We ran r2SCAN on HSE06 geometries on a nearest-neighbor Ti<sub>Hf</sub>–S<sub>O</sub> pair in monoclinic HfO<sub>2</sub> in #14 (charge -2, spin 1, on the O site with 3 Hf at a mean 2.08 Å, about C1 symmetry, nucleus: O with 2 Hf at 1.99 to 2.03 Å and 1 Ti at 2.19 Å, 2.19 Å from the atom with the most spin) (remark: in a test radical the isotropic part was over 25% off the all-electron value) and found that its Fermi contact hyperfine coupling a<sub>iso</sub> of ¹⁷O is -0.04 MHz and its ¹⁷O dipolar hyperfine coupling T (A∥ = a<sub>iso</sub> + 2T) is -0.53 MHz.

We ran DD-PBE0 on HSE06 geometries on a nearest-neighbor Zr<sub>Al</sub>–Y<sub>Al</sub> pair in sapphire (Al<sub>2</sub>O<sub>3</sub>) (charge -1, spin 1, about C1 symmetry, nucleus: O with 2 Al at 1.74 to 1.83 Å, 1 Zr at 2.10 Å and 1 Y at 2.21 Å, 2.1 Å from the atom with the most spin) and found that its Fermi contact hyperfine coupling a<sub>iso</sub> of ¹⁷O is 3.56 MHz, its ¹⁷O dipolar hyperfine coupling T (A∥ = a<sub>iso</sub> + 2T) is 1.70 MHz, its C<sub>Q</sub>(¹⁷O) is -2.21 MHz and its site spin magnetisation (Voronoi-cell integration) is 0.099 electrons.

We ran r2SCAN on HSE06 geometries on a nearest-neighbor N<sub>O</sub>–Al<sub>Si</sub> pair in zircon (ZrSiO<sub>4</sub>) (charge +3, spin 1/2, about C1 symmetry, nucleus: O with 1 Si at 1.63 Å and 2 Zr at 2.12 to 2.34 Å, 2.86 Å from the atom with the most spin) (remark: in a test radical the isotropic part was over 25% off the all-electron value) and found that its Fermi contact hyperfine coupling a<sub>iso</sub> of ¹⁷O is -4.79 MHz and its ¹⁷O dipolar hyperfine coupling T (A∥ = a<sub>iso</sub> + 2T) is -2.03 MHz.

We ran r2SCAN on HSE06 geometries on a nearest-neighbor Y<sub>Zr</sub>–Y<sub>Zr</sub> pair in monoclinic ZrO<sub>2</sub> in #14 (charge -1, spin 1/2, about C1 symmetry, nucleus: O with 1 Zr at 2.12 Å and 2 Y at 2.27 to 2.34 Å, with the most spin) (remark: this charge is never the stable one; in a test radical the isotropic part was over 25% off the all-electron value) and found that its Fermi contact hyperfine coupling a<sub>iso</sub> of ¹⁷O is -81.1 MHz and its ¹⁷O dipolar hyperfine coupling T (A∥ = a<sub>iso</sub> + 2T) is -109 MHz.